Computed values

* YInTe₂ (space group R3m): r2SCAN+rVV10 magnetic moment 0.0 μB per atom
* Ag₂SiP₂ (space group I4̄2d): r2SCAN magnetic moment 0.0 μB per atom